Simulation summary

α-cristobalite SiO2(101) with 4.9 single silanols per nm², band of the symmetric N-C stretch of CH3 bonded to N (one mode per cell) at the reacting site after the step O-H* + SiMe2(NMe2)2 → O-SiMe2(NMe2)* + HNMe2, 1.6 nm² cell
functional: rev-vdW-DF2
remark: not checked against measurements; the product may have lower forms
I_IR per cell (E ⊥ surface): 27 km/mol

adsorbate-free Mo(110), band of the antisymmetric C-H stretch of CH3 bonded to O (2 modes per cell) at the reacting site before the step OMe* → O* + CH3* (earlier: OMe is adsorbed alone), cell area 1.1 nm²
functional: DFT (PBEsol)
remark: not checked against measurements
I_IR per cell (E ⊥ surface): 0.0 km/mol